Sr2Ge (space group Fm-3m), temperature: 600, bands: hse06, carriers: electrons, doping: 19 by strained cells' levels (r²SCAN, without spin-orbit coupling) -> electron deformation potential 3.0 eV
HfTaPS (space group Imm2) by r²SCAN, harmonic -> frequency of the lowest-lying optic mode at the Brillouin-zone centre (r²SCAN, imaginary taken as negative) 125 1/cm, r2SCAN frequency of the highest-lying Γ phonon before the LO-TO correction 400 1/cm, lowest cell-doubling phonon frequency (r2SCAN, negative if imaginary) 66 1/cm, largest imaginary phonon frequency (r2SCAN, given as negative, 0 if none) 0 1/cm, r²SCAN maximum phonon frequency ω_max 406 1/cm, mean vibrational frequency from the r²SCAN functional 242 1/cm
Ti3Mo3Ga2 (space group R32) by r²SCAN (remark: the magnetic order is undecided) -> maximum magnetic moment on an individual atom 0.14 μ_B, magnetization 0.05 T, abs(P(EF)) 13 %, ferromagnetic stabilization energy relative to the lowest competing magnetic order 4 meV per magnetic atom
ordered ZnGeAs0.5P1.5 (space group C2) by r²SCANh -> static εr 11.9
Ti2NbCN2 (space group P6_3mc) by r²SCAN -> heat of formation -1.46 eV/atom
Ga4Si3P3N13 (space group P-43n), (211) surface by r²SCAN (remark: may be polar) -> surface energy γ 2.22 J m⁻²
Sc3TiCo4 (space group Im-3m) by GGA-PBEsol -> fully quasi-harmonic average linear thermal expansivity at 300 K using the PBEsol functional 9.1 ×10⁻⁶ K⁻¹, fraction of the positive contribution to thermal expansion canceled by modes with negative Grüneisen parameters at 300 K (PBEsol) 0.00 %
ordered Ga0.8Al0.2As (space group I-4) by MPB, on r²SCAN with the gap of HSE06 -> minimum pitch between two waveguides at 1310 nm 941 nm